[r2SCAN+rVV10] FeSi₃P₅ in P6₃/mmc: formation energy = -0.11 eV atom⁻¹